compound & space group & functional & direct absorption edge (α = 1 μm⁻¹) [eV] & calculated E$_{onset}$ − E$_g$ [eV] & direct absorption edge (α = 10 μm⁻¹) [eV] & coefficient of direct absorption for 589 nm light [per μm] & ideal solar cell efficiency for a 0.5 μm thick absorber with direct absorption only [%] \\
\hline
C$_{14}$H$_{20}$N$_2$NaO$_2$P & Cc & r2SCAN+rVV10 shifted to the HSE06 gap & 3.85 & 0.00 & 3.86 & 0.00 & 0.2 \\
C$_{14}$H$_7$Cl$_2$FN$_2$O$_3$ & P-1 & r2SCAN+rVV10 shifted to the HSE06 gap & 3.22 & 0.02 & 3.40 & 0.00 & 2.7 \\
C$_4$H$_6$N$_3$NaO$_6$ & P2$_1$/c & r2SCAN+rVV10 shifted to the HSE06 gap & 5.28 & 0.12 & 5.57 & 0.00 & 0.0 \\
Na$_4$OAt$_2$ & I4/mmm & r2SCAN+rVV10 shifted to the HSE06 gap & 3.03 & 0.06 & 4.67 & 0.00 & 4.2 \\
C$_{24}$H$_{35}$I$_2$NO$_5$ & P1 & r2SCAN+rVV10 shifted to the HSE06 gap & 4.45 & 0.01 & 4.48 & 0.00 & 0.0 \\
La$_5$Si$_2$BO$_{13}$ & Pm & r2SCAN shifted to the HSE06 gap & 6.33 & 0.20 & 6.58 & 0.00 & 0.0 \\
Rb$_2$Np$_3$HfO$_{12}$ & R-3m & r2SCAN shifted to the HSE06 gap & 4.19 & 0.72 & 4.47 & 0.00 & 0.1 \\
Rb$_2$BiF$_7$ & C2/c & r2SCAN shifted to the HSE06 gap & 4.53 & 0.23 & 4.89 & 0.00 & 0.0 \\
Ca2NF & R3m & r2SCAN shifted to the HSE06 gap & 2.90 & 0.05 & 3.60 & 0.00 & 5.5 \\
SrGaSbO$_5$ & C2/c & r2SCAN shifted to the HSE06 gap & 4.61 & 0.48 & 5.23 & 0.00 & 0.0 \\
Rb3MgCd2F9 & P-3m1 & r2SCAN shifted to the HSE06 gap & 7.16 & 0.76 & 7.73 & 0.00 & 0.0 \\
Li$_2$CeNiO$_4$ & I-4m2 & r2SCAN+U shifted to the HSE06 gap & 4.14 & 0.29 & 4.50 & 0.00 & 0.0 \\
MgCd$_5$Cl$_{12}$ & C2/m & r2SCAN+rVV10 shifted to the HSE06 gap & 5.30 & 0.16 & 5.98 & 0.00 & 0.0 \\
K$_5$LiBr$_6$ & C2/m & r2SCAN+rVV10 shifted to the HSE06 gap & 5.61 & 0.02 & 6.34 & 0.00 & 0.0 \\
MgCo$_2$Mn$_2$O$_8$ & Imm2 & r2SCAN+U shifted to the HSE06 gap & 3.45 & 0.28 & 3.81 & 0.00 & 1.4 \\
RbIn$_2$NpCl$_6$ & R3 & r2SCAN+rVV10 shifted to the HSE06 gap & 4.32 & 0.77 & 5.02 & 0.00 & 0.2 \\
C$_{11}$H$_{19}$NO & P-1 & r2SCAN+rVV10 shifted to the HSE06 gap & 4.09 & 0.10 & 4.13 & 0.00 & 0.0 \\
BiInV2O8 & P-3m1 & r2SCAN shifted to the HSE06 gap & 4.32 & 0.23 & 4.43 & 0.00 & 0.0 \\
Mg(NH$_3$)$_2$Br$_2$ & Pnma & r2SCAN+rVV10 shifted to the HSE06 gap & 5.73 & 0.13 & 6.60 & 0.00 & 0.0 \\
Cs$_2$H$_2$As$_2$O$_7$ & C2/c & r2SCAN shifted to the HSE06 gap & 6.25 & 0.47 & 6.87 & 0.00 & 0.0 \\
NH$_4$KI$_2$ & I4$_1$/amd & r2SCAN shifted to the HSE06 gap & 4.73 & 0.01 & 5.49 & 0.00 & 0.0 \\
K2BaThO4 & P2/m & r2SCAN shifted to the HSE06 gap & 4.85 & 0.40 & 5.49 & 0.00 & 0.0 \\
MgCr2Sb2(PO4)4 & P-1 & r2SCAN+U shifted to the HSE06 gap & 3.65 & 0.16 & 5.75 & 0.00 & 0.7 \\
C4H8N2O4 & Pbca & r2SCAN+rVV10 shifted to the HSE06 gap & 6.51 & 0.08 & 6.69 & 0.00 & 0.0 \\